Relaxed structures from a DFT study of an adlayer of CH2CHCH2 on Al-terminated Ni2Al3(10-11)

They can include metastable forms and reference structures, such as a clean host or a free molecule. Learned potentials proposed many of the starting structures, and made any amorphous part.

A slab (Al60C27H45Ni30), relaxed in rev-vdW-DF2 with the first 50 atoms held:
162
Lattice="11.7163 0 0 -5.5533 10.3166 0 0 0 27.5" pbc="T T F"
Al 5.361 1.13 6
Al 1.908 3.193 6
Al -1.546 5.256 6
Al 6.716 7.32 6
Al 3.262 9.383 6
Al 2.685 0.572 6.107
Al 8.154 1.882 6.054
Al -0.769 2.635 6.107
Al 4.7 3.946 6.054
Al 7.493 4.698 6.107
Al 1.246 6.009 6.054
Al 4.039 6.762 6.107
Al -2.208 8.072 6.054
Al 0.585 8.825 6.107
Al 6.055 10.136 6.054
Ni 9.837 0.777 7.418
Ni 6.383 2.841 7.418
Ni 2.929 4.904 7.418
Ni -0.524 6.967 7.418
Ni -3.978 9.031 7.418
Ni 7.162 0.221 7.528
Ni 3.708 2.284 7.528
Ni 0.254 4.348 7.528
Ni -3.2 6.411 7.528
Ni 5.063 8.474 7.528
Al 2.598 0.427 8.839
Al -0.856 2.49 8.839
Al 7.407 4.553 8.839
Al 3.953 6.617 8.839
Al 0.499 8.68 8.839
Al 5.391 1.179 8.892
Al 8.184 1.932 8.946
Al 1.937 3.243 8.892
Al 4.73 3.995 8.946
Al -1.517 5.306 8.892
Al 1.276 6.059 8.946
Al 6.746 7.369 8.892
Al -2.178 8.122 8.946
Al 3.292 9.433 8.892
Al 6.085 10.185 8.946
Ni 7.074 0.074 10.257
Ni 3.62 2.138 10.257
Ni 0.166 4.201 10.257
Ni -3.287 6.264 10.257
Ni 4.975 8.328 10.257
Ni 0.945 1.582 10.366
Ni 9.207 3.645 10.366
Ni 5.753 5.708 10.366
Ni 2.299 7.771 10.366
Ni -1.155 9.835 10.366
Al 8.071 1.831 11.6
Al -1.443 5.4 11.629
Al 6.068 10.031 11.588
Al -0.794 2.59 11.725
Al 1.98 3.36 11.651
Al 4.66 3.866 11.744
Al 1.218 5.936 11.697
Al -2.277 7.983 11.695
Al 0.521 8.724 11.737
Al 3.327 9.518 11.661
Al 2.636 0.485 11.775
Al 5.431 1.204 11.81
Al 7.432 4.627 11.81
Al 4.001 6.675 11.799
Al 6.762 7.389 11.843
Ni 9.924 0.885 13.044
Ni 0.836 1.432 13.105
Ni 9.123 3.439 13.134
Ni -0.473 7.038 13.2
Ni 2.2 7.618 13.192
Ni -3.878 9.045 13.24
Ni -1.272 9.672 13.159
Ni 6.396 2.93 13.255
Ni 2.978 5.033 13.272
Ni 5.661 5.562 13.309
Al 2.253 3.01 14.187
Al -1.736 5.351 14.204
Al 8.011 1.613 14.303
Al 3.365 9.405 14.265
Al 5.924 9.881 14.275
Al 5.059 1.29 14.503
Al 0.544 8.778 14.521
Al -0.829 2.49 14.594
Al 1.051 5.78 14.612
Al 2.495 0.428 14.716
Al 6.729 7.299 14.661
Al 4.69 3.925 14.841
Al 7.485 4.497 14.762
Al 3.922 6.721 14.779
Al -2.168 8.015 14.764
C 7.914 0.208 15.829
C 1.034 9.862 16.16
H 3.217 9.919 16.217
C 5.538 0.628 16.345
H 8.491 3.043 16.413
H 2.56 7.963 16.38
H 8.103 1.092 16.49
H 1.324 4.115 16.548
H 0.976 0.139 16.634
C -0.686 2.434 16.605
C 1.177 5.207 16.57
H 2.201 5.627 16.582
H -1.566 6.65 16.65
H -0.358 7.895 16.565
H -3.936 8.274 16.649
C 2.061 0.384 16.678
H 0.412 2.385 16.702
C 7.874 3.925 16.692
C 7.103 7.415 16.669
C 3.517 7.485 16.658
C -1.445 7.749 16.684
H 4.261 8.301 16.727
H 4.631 0.232 16.825
C 4.608 4.288 16.831
H 3.536 4.557 16.82
H 7.738 6.519 16.79
H 5.933 1.431 16.991
H -0.973 3.403 17.03
H 5.141 5.242 16.973
H 10.751 0.304 17.126
H 1.153 9.246 17.072
H -3.031 9.812 17.133
H 2.451 2.521 17.181
H 6.955 3.543 17.156
H -2.037 5.005 17.313
C 10.482 1.329 17.428
C 2.268 1.53 17.614
C 8.685 4.698 17.658
C 0.552 5.615 17.85
H 4.55 2.372 17.944
C 6.265 7.516 17.876
C 4.786 3.429 18.039
H 0.44 6.687 18.016
C -1.846 8.187 18.044
H 5.663 6.638 18.125
C 3.296 6.979 18.067
H 3.436 5.92 18.297
H -2.834 7.861 18.382
C 9.74 1.458 18.538
H -4.919 9.457 18.586
C 6.219 8.546 18.735
H -0.079 9.205 18.704
H 0.335 3.719 18.82
C 2.265 1.436 18.95
H 9.438 2.437 18.918
C 0.223 4.804 18.867
C 8.373 5.007 18.924
H 2.744 8.85 18.923
C -1.092 8.862 18.927
H 9.422 0.577 19.1
C 2.902 7.776 19.066
C 5.107 3.87 19.263
H 7.423 4.714 19.369
H 2.112 0.482 19.459
H 5.313 4.922 19.474
H -2.643 5.566 19.546
H 2.435 2.314 19.576
H 5.575 8.507 19.615
H -0.166 5.221 19.797
H -1.477 9.095 19.921
H 5.164 3.18 20.108
H 2.718 7.379 20.066

A slab (Al60C27H45Ni30), relaxed in rev-vdW-DF2 with the first 50 atoms held:
162
Lattice="11.7163 0 0 -5.5533 10.3166 0 0 0 27.5" pbc="T T F"
Al 5.361 1.13 6
Al 1.908 3.193 6
Al -1.546 5.256 6
Al 6.716 7.32 6
Al 3.262 9.383 6
Al 2.685 0.572 6.108
Al 8.154 1.882 6.054
Al -0.769 2.635 6.108
Al 4.7 3.946 6.054
Al 7.493 4.698 6.108
Al 1.246 6.009 6.054
Al 4.039 6.762 6.108
Al -2.208 8.072 6.054
Al 0.585 8.825 6.108
Al 6.055 10.136 6.054
Ni 9.837 0.777 7.418
Ni 6.383 2.841 7.418
Ni 2.929 4.904 7.418
Ni -0.524 6.967 7.418
Ni -3.978 9.031 7.418
Ni 7.162 0.221 7.528
Ni 3.708 2.284 7.528
Ni 0.254 4.348 7.528
Ni -3.2 6.411 7.528
Ni 5.063 8.474 7.528
Al 2.598 0.427 8.839
Al -0.856 2.49 8.839
Al 7.407 4.553 8.839
Al 3.953 6.617 8.839
Al 0.499 8.68 8.839
Al 5.391 1.179 8.892
Al 8.184 1.932 8.946
Al 1.937 3.243 8.892
Al 4.73 3.995 8.946
Al -1.517 5.306 8.892
Al 1.276 6.059 8.946
Al 6.746 7.369 8.892
Al -2.178 8.122 8.946
Al 3.292 9.433 8.892
Al 6.085 10.185 8.946
Ni 7.074 0.074 10.257
Ni 3.62 2.138 10.257
Ni 0.166 4.201 10.257
Ni -3.287 6.264 10.257
Ni 4.975 8.328 10.257
Ni 0.945 1.582 10.366
Ni 9.207 3.645 10.366
Ni 5.753 5.708 10.366
Ni 2.299 7.771 10.366
Ni -1.155 9.835 10.366
Al -1.441 5.404 11.608
Al -2.298 8.007 11.636
Al 2.589 0.494 11.742
Al 5.439 1.247 11.709
Al 8.105 1.784 11.689
Al -0.805 2.545 11.746
Al 2.01 3.327 11.66
Al 4.658 3.873 11.733
Al 1.229 5.911 11.718
Al 0.521 8.698 11.655
Al 5.991 10.047 11.701
Al 7.419 4.607 11.779
Al 4.011 6.671 11.793
Al 6.768 7.425 11.768
Al 3.308 9.491 11.776
Ni -1.274 9.715 13.036
Ni 9.132 3.508 13.097
Ni -0.439 7.054 13.143
Ni 9.909 0.874 13.203
Ni 0.846 1.423 13.221
Ni 2.229 7.634 13.196
Ni -3.966 9.132 13.247
Ni 6.414 2.913 13.267
Ni 2.991 5.049 13.297
Ni 5.671 5.506 13.305
Al 1.768 3.35 14.228
Al -1.561 5.305 14.173
Al 0.533 8.853 14.322
Al 5.411 1.057 14.353
Al -2.236 7.948 14.407
Al 8.162 1.889 14.547
Al 6.754 7.34 14.491
Al 3.288 9.405 14.484
Al 2.658 0.46 14.636
Al -0.811 2.621 14.592
Al 4.583 3.736 14.732
Al 7.527 4.606 14.723
Al 4.057 6.693 14.747
Al 5.923 10.04 14.734
Al 1.147 6.112 14.821
C 0.747 10.012 15.982
C 2.26 10.072 16.18
H -1.143 4.439 16.331
C 8.187 1.204 16.394
H 3.86 1.655 16.436
C -0.854 3.371 16.491
C -2.052 7.912 16.47
H 0.312 9.099 16.462
H 5.778 0.485 16.569
C 2.994 0.99 16.592
H 3.138 4.405 16.563
C -3.146 7.062 16.625
C 7.222 7.486 16.566
H -0.472 1.232 16.729
H 9.218 1.264 16.748
H 2.148 1.683 16.734
H 6.644 3.387 16.688
C 4.153 4.008 16.732
H -2.942 5.995 16.709
C 4.018 7.282 16.74
H -1.068 7.5 16.676
H 2.997 7.672 16.651
H 4.666 8.167 16.747
H -2.207 8.952 16.743
C 11.51 0.172 16.758
C 7.263 4.294 16.774
H 7.09 8.547 16.768
H 0.89 0.154 16.864
H 4.792 4.891 16.852
C 0.934 6.248 16.893
H 9.975 2.952 16.973
H 1.288 3.538 17.018
H 6.566 5.11 16.992
H 6.484 6.85 17.048
H 2.568 9.47 17.049
H 7.521 1.666 17.142
H 0.031 5.649 17.072
H 1.768 5.566 17.134
C 0.295 3.326 17.436
C 3.264 0.264 17.865
C 8.156 4.126 17.944
C 0.945 7.31 17.943
C 4.125 3.243 18.001
C 4.091 6.561 18.038
H 1.815 7.967 18.012
C 5.411 9.88 17.992
H -1.273 10.181 17.975
H 8.563 3.122 18.085
H 3.162 2.786 18.233
H 3.241 5.909 18.254
H 5.88 8.94 18.284
H 9.536 0.986 18.735
C 0.219 3.077 18.749
C 10.059 0.038 18.863
C 2.453 0.126 18.926
C 5.069 3.088 18.945
H 6.064 3.525 18.893
C 8.44 5.014 18.913
H 8.037 6.028 18.927
H -0.88 6.83 18.944
C 0.008 7.466 18.893
H 1.439 0.525 18.955
C 5.001 6.62 19.026
H 5.911 7.219 18.996
H -0.733 2.863 19.239
H 1.111 3.07 19.379
H 0.114 8.235 19.66
H 4.831 2.513 19.843
H 9.078 4.731 19.753
H 4.258 9.777 19.756
H -2.748 9.923 19.819
H 4.854 6.024 19.927

A slab (Al60C27H45Ni30), relaxed in rev-vdW-DF2 with the first 50 atoms held:
162
Lattice="11.7163 0 0 -5.5533 10.3166 0 0 0 27.5" pbc="T T F"
Al 5.361 1.13 6
Al 1.908 3.193 6
Al -1.546 5.256 6
Al 6.716 7.32 6
Al 3.262 9.383 6
Al 2.685 0.572 6.108
Al 8.154 1.882 6.054
Al -0.769 2.635 6.108
Al 4.7 3.946 6.054
Al 7.493 4.698 6.108
Al 1.246 6.009 6.054
Al 4.039 6.762 6.108
Al -2.208 8.072 6.054
Al 0.585 8.825 6.108
Al 6.055 10.136 6.054
Ni 9.837 0.777 7.418
Ni 6.383 2.841 7.418
Ni 2.929 4.904 7.418
Ni -0.524 6.967 7.418
Ni -3.978 9.031 7.418
Ni 7.162 0.221 7.528
Ni 3.708 2.284 7.528
Ni 0.254 4.348 7.528
Ni -3.2 6.411 7.528
Ni 5.063 8.474 7.528
Al 2.598 0.427 8.839
Al -0.856 2.49 8.839
Al 7.407 4.553 8.839
Al 3.953 6.617 8.839
Al 0.499 8.68 8.839
Al 5.391 1.179 8.892
Al 8.184 1.932 8.946
Al 1.937 3.243 8.892
Al 4.73 3.995 8.946
Al -1.517 5.306 8.892
Al 1.276 6.059 8.946
Al 6.746 7.369 8.892
Al -2.178 8.122 8.946
Al 3.292 9.433 8.892
Al 6.085 10.185 8.946
Ni 7.074 0.074 10.257
Ni 3.62 2.138 10.257
Ni 0.166 4.201 10.257
Ni -3.287 6.264 10.257
Ni 4.975 8.328 10.257
Ni 0.945 1.582 10.366
Ni 9.207 3.645 10.366
Ni 5.753 5.708 10.366
Ni 2.299 7.771 10.366
Ni -1.155 9.835 10.366
Al -1.442 5.404 11.608
Al -2.298 8.007 11.637
Al 2.59 0.493 11.742
Al 5.439 1.247 11.709
Al 8.106 1.784 11.689
Al -0.804 2.546 11.747
Al 2.011 3.327 11.66
Al 4.659 3.873 11.733
Al 1.229 5.911 11.718
Al 0.521 8.698 11.654
Al 5.992 10.047 11.701
Al 7.419 4.607 11.779
Al 4.011 6.671 11.793
Al 6.768 7.425 11.767
Al 3.308 9.492 11.775
Ni -1.273 9.715 13.037
Ni 9.133 3.508 13.097
Ni -0.44 7.056 13.143
Ni 9.912 0.875 13.203
Ni 0.848 1.424 13.22
Ni 2.229 7.634 13.194
Ni -3.966 9.132 13.247
Ni 6.414 2.912 13.267
Ni 2.991 5.049 13.296
Ni 5.672 5.506 13.304
Al 1.765 3.353 14.228
Al -1.557 5.303 14.174
Al 0.535 8.854 14.323
Al 5.413 1.057 14.354
Al -2.237 7.948 14.409
Al 8.163 1.889 14.546
Al 6.75 7.34 14.489
Al 3.292 9.402 14.481
Al 2.66 0.461 14.634
Al -0.81 2.622 14.597
Al 4.584 3.739 14.732
Al 7.528 4.604 14.722
Al 4.056 6.693 14.747
Al 5.926 10.044 14.735
Al 1.146 6.113 14.82
C 0.748 10.015 15.981
C 2.262 10.066 16.176
C 8.201 1.193 16.39
H 3.868 1.66 16.431
H -1.164 4.422 16.353
C -0.848 3.36 16.5
C -2.07 7.912 16.472
H 0.307 9.105 16.46
H 5.786 0.492 16.57
C 3.004 0.993 16.589
H 3.142 4.412 16.563
C -3.158 7.053 16.625
C 7.208 7.465 16.567
H 2.989 7.667 16.648
H -0.381 1.242 16.739
H 9.238 1.242 16.73
H 2.156 1.683 16.733
H 6.655 3.368 16.686
C 4.157 4.014 16.732
H -2.945 5.987 16.707
C 4.012 7.284 16.74
H -1.084 7.509 16.686
H 4.655 8.172 16.747
H -2.235 8.95 16.749
C 11.544 0.168 16.76
C 7.268 4.279 16.772
H 7.064 8.523 16.779
H 0.922 0.093 16.864
H 4.795 4.897 16.851
C 0.926 6.25 16.889
H 9.998 2.917 16.99
H 1.301 3.536 16.998
H 6.564 5.089 16.994
H 6.472 6.819 17.039
H 2.567 9.461 17.045
H 7.549 1.657 17.149
H 1.757 5.566 17.135
H 0.02 5.654 17.063
C 0.313 3.333 17.432
C 3.278 0.267 17.862
C 8.162 4.116 17.941
C 0.936 7.31 17.941
C 4.13 3.249 18
C 4.085 6.565 18.04
H 1.806 7.968 18.012
C 5.416 9.897 17.99
H -1.261 10.18 17.967
H 8.577 3.116 18.081
H 3.168 2.786 18.229
H 3.235 5.915 18.256
H 5.841 8.937 18.282
H 9.603 1.063 18.731
C 0.254 3.11 18.751
C 2.47 0.136 18.926
C 10.081 0.092 18.859
C 5.072 3.098 18.946
H 6.064 3.54 18.897
C 8.44 5.005 18.912
H 8.03 6.017 18.928
H -0.888 6.827 18.941
C -0.001 7.463 18.892
H 1.457 0.539 18.957
C 4.997 6.625 19.027
H 5.907 7.221 18.994
H -0.692 2.908 19.258
H 1.154 3.116 19.369
H 0.105 8.231 19.661
H 4.834 2.521 19.843
H 9.079 4.726 19.752
H 4.252 9.843 19.75
H -2.73 9.933 19.819
H 4.848 6.032 19.929

A slab (Al60C30H50Ni30), relaxed in rev-vdW-DF2 with the first 50 atoms held:
170
Lattice="11.7163 0 0 -5.5533 10.3166 0 0 0 27.5" pbc="T T F"
Al 5.361 1.13 6
Al 1.908 3.193 6
Al -1.546 5.256 6
Al 6.716 7.32 6
Al 3.262 9.383 6
Al 2.685 0.572 6.107
Al 8.154 1.882 6.054
Al -0.769 2.635 6.107
Al 4.7 3.946 6.054
Al 7.493 4.698 6.107
Al 1.246 6.009 6.054
Al 4.039 6.762 6.107
Al -2.208 8.072 6.054
Al 0.585 8.825 6.107
Al 6.055 10.136 6.054
Ni 9.837 0.777 7.418
Ni 6.383 2.841 7.418
Ni 2.929 4.904 7.418
Ni -0.524 6.967 7.418
Ni -3.978 9.031 7.418
Ni 7.162 0.221 7.528
Ni 3.708 2.284 7.528
Ni 0.254 4.348 7.528
Ni -3.2 6.411 7.528
Ni 5.063 8.474 7.528
Al 2.598 0.427 8.839
Al -0.856 2.49 8.839
Al 7.407 4.553 8.839
Al 3.953 6.617 8.839
Al 0.499 8.68 8.839
Al 5.391 1.179 8.892
Al 8.184 1.932 8.946
Al 1.937 3.243 8.892
Al 4.73 3.995 8.946
Al -1.517 5.306 8.892
Al 1.276 6.059 8.946
Al 6.746 7.369 8.892
Al -2.178 8.122 8.946
Al 3.292 9.433 8.892
Al 6.085 10.185 8.946
Ni 7.074 0.074 10.257
Ni 3.62 2.138 10.257
Ni 0.166 4.201 10.257
Ni -3.287 6.264 10.257
Ni 4.975 8.328 10.257
Ni 0.945 1.582 10.366
Ni 9.207 3.645 10.366
Ni 5.753 5.708 10.366
Ni 2.299 7.771 10.366
Ni -1.155 9.835 10.366
Al 8.088 1.827 11.599
Al 1.998 3.367 11.612
Al -1.435 5.388 11.641
Al 3.333 9.538 11.644
Al -0.799 2.567 11.706
Al 4.663 3.867 11.735
Al 1.207 5.944 11.692
Al -2.309 7.999 11.707
Al 0.527 8.731 11.728
Al 6.054 10.005 11.668
Al 2.625 0.498 11.793
Al 5.435 1.212 11.766
Al 7.431 4.625 11.8
Al 4.009 6.665 11.792
Al 6.75 7.392 11.863
Ni 9.958 0.88 13.078
Ni 0.811 1.41 13.144
Ni 9.134 3.461 13.114
Ni -1.264 9.694 13.132
Ni 6.405 2.908 13.21
Ni -0.501 7.072 13.174
Ni 2.22 7.62 13.182
Ni 2.971 5.046 13.262
Ni 5.674 5.524 13.332
Ni -3.933 9.078 13.313
Al 2.066 3.121 14.157
Al -1.921 5.498 14.18
Al 3.353 9.402 14.233
Al 8.05 1.611 14.283
Al 5.139 1.254 14.425
Al -0.755 2.663 14.533
Al 0.561 8.778 14.495
Al 1.037 5.886 14.58
Al 7.03 7.103 14.637
Al 5.92 9.945 14.604
Al 2.499 0.473 14.713
Al 4.622 3.857 14.787
Al 7.498 4.362 14.788
Al 3.995 6.696 14.783
Al -2.133 8.134 14.785
C 7.919 0.202 15.817
C 1.036 9.861 16.129
H 3.197 9.891 16.218
C 5.515 0.598 16.281
H 10.382 0.966 16.364
H 9.596 3.002 16.433
H -1.022 4.342 16.41
H 8.089 1.108 16.459
H 1.368 1.867 16.536
H 3.115 2.061 16.451
C -1.039 3.235 16.465
H 2.207 5.543 16.495
H -0.385 7.572 16.517
H 2.631 7.683 16.529
H 6.17 8.248 16.49
H 4.592 0.122 16.621
C 10.995 0.087 16.588
C 2.32 1.314 16.589
H 0.894 4.409 16.584
C 1.111 5.48 16.556
C 7.071 7.631 16.633
H 0.312 0.432 16.747
H 3.195 4.12 16.705
C -1.443 7.813 16.683
H -3.827 8.353 16.742
H 6.656 3.08 16.798
C 4.29 4.028 16.811
C 7.31 3.962 16.757
H -1.933 6.817 16.774
C 3.649 7.301 16.751
H 4.265 8.202 16.843
H 6.643 4.819 16.949
H 4.666 5.053 16.941
H 5.785 1.368 17.026
H 1.142 9.241 17.037
C -0.565 2.739 17.794
C 0.702 6.205 17.779
C 6.844 6.823 17.839
C 2.545 0.705 17.919
C 8.252 3.924 17.897
H 5.864 6.348 17.863
H 1.209 7.167 17.898
C 5.011 9.817 17.87
H 8.995 4.722 17.961
C -1.628 8.504 17.971
H 3.594 0.504 18.115
C 4.508 3.278 18.071
H 2.941 5.738 18.142
C 3.561 6.629 18.091
H 4.006 2.319 18.163
H -2.665 8.688 18.233
H 8.834 0.676 18.331
H 10.423 2.085 18.274
H 1.341 3.651 18.283
H 5.674 9.048 18.275
C 0.498 3.022 18.558
C 3.964 10.198 18.626
H -0.692 4.945 18.812
C -0.114 5.862 18.787
H 0.352 8.797 18.774
C 1.719 0.379 18.925
H 0.644 0.512 18.915
H 7.413 2.258 18.917
C 8.177 3.039 18.903
C 7.591 6.654 18.945
C -0.727 8.916 18.877
H -3.124 7.057 19.084
C 5.146 3.705 19.17
H 5.667 4.659 19.221
C 4.063 6.987 19.283
H 4.739 7.819 19.453
H 0.547 2.611 19.566
H -0.233 6.539 19.631
H 3.759 9.721 19.585
H 8.85 3.09 19.761
H 7.203 6.05 19.767
H -1.065 9.407 19.793
H -3.413 10.265 19.837
H 5.168 3.086 20.069
H 3.82 6.377 20.156

A slab (Al60C30H50Ni30), relaxed in rev-vdW-DF2 with the first 50 atoms held:
170
Lattice="11.7163 0 0 -5.5533 10.3166 0 0 0 27.5" pbc="T T F"
Al 5.361 1.13 6
Al 1.908 3.193 6
Al -1.546 5.256 6
Al 6.716 7.32 6
Al 3.262 9.383 6
Al 2.685 0.572 6.107
Al 8.154 1.882 6.054
Al -0.769 2.635 6.107
Al 4.7 3.946 6.054
Al 7.493 4.698 6.107
Al 1.246 6.009 6.054
Al 4.039 6.762 6.107
Al -2.208 8.072 6.054
Al 0.585 8.825 6.107
Al 6.055 10.136 6.054
Ni 9.837 0.777 7.418
Ni 6.383 2.841 7.418
Ni 2.929 4.904 7.418
Ni -0.524 6.967 7.418
Ni -3.978 9.031 7.418
Ni 7.162 0.221 7.528
Ni 3.708 2.284 7.528
Ni 0.254 4.348 7.528
Ni -3.2 6.411 7.528
Ni 5.063 8.474 7.528
Al 2.598 0.427 8.839
Al -0.856 2.49 8.839
Al 7.407 4.553 8.839
Al 3.953 6.617 8.839
Al 0.499 8.68 8.839
Al 5.391 1.179 8.892
Al 8.184 1.932 8.946
Al 1.937 3.243 8.892
Al 4.73 3.995 8.946
Al -1.517 5.306 8.892
Al 1.276 6.059 8.946
Al 6.746 7.369 8.892
Al -2.178 8.122 8.946
Al 3.292 9.433 8.892
Al 6.085 10.185 8.946
Ni 7.074 0.074 10.257
Ni 3.62 2.138 10.257
Ni 0.166 4.201 10.257
Ni -3.287 6.264 10.257
Ni 4.975 8.328 10.257
Ni 0.945 1.582 10.366
Ni 9.207 3.645 10.366
Ni 5.753 5.708 10.366
Ni 2.299 7.771 10.366
Ni -1.155 9.835 10.366
Al 8.091 1.826 11.604
Al 2.011 3.37 11.595
Al 3.337 9.537 11.643
Al -0.798 2.576 11.729
Al 4.665 3.867 11.712
Al -1.434 5.383 11.651
Al 1.194 5.947 11.681
Al -2.307 7.998 11.706
Al 0.52 8.729 11.718
Al 6.058 10.005 11.678
Al 2.621 0.505 11.804
Al 5.432 1.21 11.763
Al 7.428 4.617 11.795
Al 4.008 6.656 11.766
Al 6.751 7.39 11.872
Ni 9.958 0.876 13.09
Ni 9.116 3.467 13.131
Ni 2.236 7.641 13.145
Ni -1.26 9.693 13.128
Ni 0.793 1.404 13.179
Ni 6.378 2.907 13.215
Ni 2.952 5.03 13.211
Ni -0.498 7.069 13.171
Ni 5.669 5.511 13.322
Ni -3.916 9.072 13.327
Al 1.945 3.167 14.154
Al -2.012 5.545 14.164
Al 3.336 9.432 14.239
Al 8.043 1.625 14.287
Al 5.166 1.229 14.424
Al 0.578 8.762 14.48
Al -0.841 2.616 14.619
Al 1.129 5.938 14.566
Al 5.934 9.935 14.631
Al 2.524 0.488 14.721
Al 4.514 3.841 14.72
Al 3.997 6.698 14.681
Al 7.039 7.099 14.664
Al 7.447 4.34 14.827
Al -2.082 8.148 14.831
C 7.926 0.217 15.824
C 1.068 9.818 16.12
C 5.505 0.512 16.267
H 0.895 4.267 16.328
H 3.243 9.982 16.258
H -1.81 4.024 16.412
H -0.48 5.333 16.425
C 0.62 5.343 16.416
H 8.016 1.138 16.454
H 1.379 1.76 16.547
H 3.108 2.132 16.462
H 9.393 2.401 16.522
C -1.392 3.002 16.548
H 6.282 3.031 16.547
H 4.241 8.369 16.47
H 4.585 0 16.56
H -0.493 1.04 16.599
C 2.384 1.316 16.608
H 2.934 4.407 16.646
C 3.756 7.38 16.59
H -0.259 7.676 16.605
C 3.994 4.114 16.688
H 4.528 5.08 16.694
C 7.188 7.469 16.678
H 2.681 7.616 16.694
C -1.339 7.843 16.738
H -3.867 8.357 16.656
C 5.798 10.269 16.667
C 7.019 3.817 16.752
H -1.76 6.82 16.776
H -4.85 10.077 16.833
H 5.721 1.259 17.045
H 6.438 4.726 16.988
H 6.223 7.867 16.995
H 1.191 9.187 17.018
H 8.473 5.833 17.392
C 1.109 5.822 17.725
C 7.716 6.552 17.722
H 2.183 5.933 17.832
H 5.237 6.313 17.869
C 4.282 6.84 17.884
C 5.108 9.774 17.868
C 2.662 0.768 17.954
C -0.889 2.889 17.958
H 1.238 3.206 17.966
C 4.282 3.454 17.995
C 7.753 3.482 17.994
H 5.145 2.797 18.056
C -1.584 8.454 18.06
H 3.721 0.641 18.164
H 9.104 0.886 18.238
H 8.535 4.176 18.304
H 5.55 8.885 18.321
H -2.628 8.533 18.36
C 0.315 3.03 18.509
C 4.072 10.3 18.542
H 6.744 1.703 18.666
H 10.025 2.693 18.672
C 7.503 2.469 18.839
H -0.724 5.881 18.818
C 0.36 6.011 18.817
H 0.406 8.805 18.775
H 0.749 0.589 18.924
C 1.828 0.472 18.964
C 7.406 6.571 19.024
C -0.669 8.861 18.953
C 3.602 3.626 19.135
C 3.73 7.01 19.092
H 2.732 4.277 19.216
H 2.788 7.546 19.232
H 6.684 7.277 19.439
H 3.718 9.82 19.457
H 0.423 2.952 19.593
H 7.872 5.88 19.73
H 8.07 2.371 19.767
H 0.811 6.313 19.765
H 2.245 0.12 19.912
H -0.982 9.272 19.916
H 3.908 3.095 20.039
H 4.21 6.606 19.985
